Simulation summary

Compound	Space group	Case	Theory	net μ_spin per cell [μ_B]	Largest local spin magnetic moment μ_spin [μ_B]
CdIn2O4	I41/amd	Ag substituting for Cd, 1 in 4	TASK	1	0.370